Computed values

At the HSE06 ΔSCF on r2SCAN geometries level, C on O's site next to Cl on O's site in monoclinic ZrO2 in P21/c (charge +3, on the O site with 3 Zr at 2.05 to 2.16 Å, atom: C with 2 O at 1.44 to 1.53 Å and 5 Zr at 2.44 to 2.83 Å, part of the defect) (remark: such values missed their lab check) shows a C 1s core-level shift with respect to the carbon interstitial in the +4 charge state of -6.44 eV.

According to HSE06-D3(BJ)//r2SCAN+rVV10, the etch step (*Si)2(*SiCl)SnCl + Cl2(g) → (*Si)2SnCl2 + *SiCl2 (Cl2 breaking the Sn-Si dimer bond; Sn in place of the reacting Si atom) on Cl/Si(100)-(2×1) with Cl-Si-Si-Cl dimers (1.18 nm² slab model) (remark: not checked against measurements) has a binding energy of the reactant to the surface (negative if bound) of -0.23 eV and a reaction energy at the most favourable site found (product relative to separated reactants) of -1.88 eV.

At the LAK on r2SCAN geometries level, an O atom (neighbours Ga at 1.84 Å (which has 4 O), Ga at 1.92 Å (5 O), In at 2.15 Å (4 O); 5.39 Å from the defect) at an O vacancy holding one H (charge 0; as H on metal; the missing O was bonded to 3 Ga and 1 Zn; nearest metals Ga at 1.7 Å, Ga at 1.9 Å, Ga at 2.5 Å, Zn at 2.7 Å and Ga at 3.6 Å) in amorphous In-Ga-Zn oxide (In:Ga:Zn = 1:4:1) (remark: a learned potential made the glass; it may ionize in a larger cell; this form is never the stable one in HSE06) shows a Ns↑ − Ns↓ in the atom's PAW sphere of 0.009 electrons and a l = 1 projected spin population in the atom's PAW augmentation sphere of 0.082 electrons.

According to LDA + Kubo-Greenwood on PBEsol geometries, amorphous Ti45W30N25 (a-Ti45W30N25) (static configuration from a melt quench) (remark: the same calculation in r2SCAN missed its lab check on glasses; its elements have begun to separate, so it may depend on the cell's size; a learned potential made the glass) has a ρ0 of 169 μΩ-cm.

At the r2SCAN level, the recoil ejection of TiO3 from the surface of initially bare TiN(100), then modified (N replaced by 2 O: 2.8 per nm²) (kick along the outward normal to the group TiO3 as a whole with ligands that it shared with its neighbours, which has 3 Ti-N and 8 O-Ti bonds to the surface and whose Ti lies 1.64 Å below the highest atom, 0.71 nm² cell at 0 K) (remark: not checked against measurements) shows an unrelaxed removal energy of neutral TiO3 (all atoms fixed) of 16.07 eV.

According to binary-encounter-Bethe (BEB) theory on G0W0 levels//ωB97X-D3(BJ), gaseous Zr(NH2)2(NMe2)2 (name: diamidobis(dimethylamido)zirconium) (remark: not checked against measurements) has a Maxwell-averaged electron ionisation rate coefficient ⟨σv⟩ at Te = 2 eV of 1.3e-15 m³/s, a Maxwell-averaged electron ionisation rate coefficient ⟨σv⟩ at Te = 3 eV of 8.4e-15 m³/s, a Maxwell-averaged electron ionisation rate coefficient ⟨σv⟩ at Te = 5 eV of 4.6e-14 m³/s and a Maxwell-averaged electron ionisation rate coefficient ⟨σv⟩ at Te = 10 eV of 2.2e-13 m³/s.

According to HSE06 ΔSCF on r2SCAN+rVV10 geometries, an O atom (in C7H12HfNO; bonded to H and Hf, and to Hf of the surface) of the adsorbed product of the step O-Hf(C5H5)(NMe2)2* + H2O → O-Hf(C5H5)(NMe2)(OH)* + HNMe2 (earlier: HfCp(NMe2)3 binds at O-H and loses NMe2 as HNMe2) on hydroxylated monoclinic HfO2(001), with 7.6 bridging OH per nm² (coverage 0.95 per nm²) (remark: its lab check passed, but had no case like this; the product may have lower forms) has a binding energy Eb of the oxygen 1s level with respect to the vacuum level of the surface without adsorbates (calibrated to one measured line) of 536.83 eV and an O 1s core-level shift with respect to the substrate line of 1.52 eV.

According to r2SCAN+rVV10//rev-vdW-DF2, the surface reaction HCOOH* → CHOH* + O* over Rh(111) at a Me-amd coverage of 2.5 per nm² (1.57 nm² cell, Me-amd: N,N'-dimethylacetamidinate) (remark: the same calculation in rev-vdW-DF2 missed its lab check on clean surfaces' barriers; the barrier may be too high, as the path starts above the reactants' lowest state; the slab's lower magnetic state isn't used) has a reaction barrier measured from the adsorbed reactant of 0.96 eV and an activation barrier for the back reaction starting from separately adsorbed products of 0.91 eV.